Calculated properties

At the HSE06 on r²SCAN geometries level, thallium replacing silicon at the Shockley partial of 90° character in Si [Fd$\bar{3}$m, no. 227] (Burgers vector 1/6⟨112⟩, line along ⟨110⟩, glide plane (111), core structure: glide set, with the double-period reconstruction, one defect per 15.4 Å of line) (remark: not checked against measurements) shows a most stable charge state (at the core, Fermi level at mid-gap) of -1 e, a most stable charge state (in the bulk, Fermi level at mid-gap) of -1 e, a transition level above the bulk valence band (0/-1, at the core) of 0.21 eV and a transition level above the bulk valence band (0/-1, in the bulk) of 0.20 eV.